First-principles data

CoCuPt<sub>2</sub>, (110)-oriented slab, ~8 Å thick
functional: DFT (LDA)
net spin moment: 0.66 μB per atom

hexagonal La<sub>3</sub>Mg<sub>3</sub>PdPt<sub>2</sub> (P-62m, no. 189)
functional: hybrid DFT (HSE06)
calculated energy band gap: 0.00 eV

tetragonal BiSeY(100) slab (P4/nmm, no. 129), t<sub>film</sub> = 6.3 Å
functional: DFT (r2SCAN)
E<sub>vac</sub> − E<sub>F</sub>: 4.54 eV

orthorhombic Ge<sub>2</sub>Ru<sub>2</sub>Sr(010) slab (Fddd, no. 70), t<sub>film</sub> = 7.8 Å
functional: DFT-PBEsol
E<sub>vac</sub> − E<sub>F</sub>: 4.13 eV

monoclinic NaPSe<sub>3</sub> (C2/m, no. 12)
functional: hybrid DFT (HSE06)
lattice parameter along the a axis: 11.76 Å
b lattice parameter: 8.145 Å
c-axis lattice parameter: 6.896 Å
volumetric mass density: 3.522 g/cm³
mean nearest-neighbour (NN) spacing: 2.340 Å
angle β between the conventional lattice vectors a and c: 123.9 °

CsNaPb2Br6 (R3), neutral Br-on-Pb antisite (site 1 of 2), 40-atom cell, from the pure elements
functional: DFT (LDA)
remark: doubtful: it includes the strain energy of another functional's geometry
ΔE<sub>f</sub>: 2.82 eV

orthorhombic O<sub>4</sub>S<sub>3</sub>Y<sub>4</sub> (Amm2, no. 38), neutral missing Y atom (V<sub>Y</sub>) (site 3 of 3), supercell size: 33 atoms
functional: DFT (LDA)
total spin moment m<sub>s</sub> of the cell: 0.932 μ_B
largest local spin magnetic moment μ<sub>spin</sub>: 0.232 μ_B

C40 vanadium disilicide
functional: DFT (LDA)
calculated energy band gap: 0.00 eV
measured: band gap = 0 eV (a metal, no gap)